Ca3WN4 (space group Pnma) / r²SCAN / average Ca Bader charge 1.48 e / average W Bader charge 2.34 e / average N Bader charge -1.70 e
ScHf2Zr4 (space group R-3m) / r²SCAN / bulk modulus K 91 GPa
V2Si4O11 (space group P-1) / HSE / maximum absolute local magnetic moment on V (atomic-sphere integration) 1.46 Bohr magnetons
PdVTe4 (space group Cm) / r2SCAN+rVV10 / N(E_F) including spin-orbit coupling 0.42 per eV per atom